## Ge(111), with one H on each top Ge atom, ordered monolayer of the alkene C12H7F17 (Ge-H* + R-CH=CH2 → Ge-CH2CH2R*, R = 1H,1H,2H,2H-perfluorodecyl), 3.61 molecules per nm², 2 per cell
rev-vdW-DF2 results
remark: this kind of calculation missed its lab check; such tilts were far too large
average tail tilt angle from the surface normal: 32 °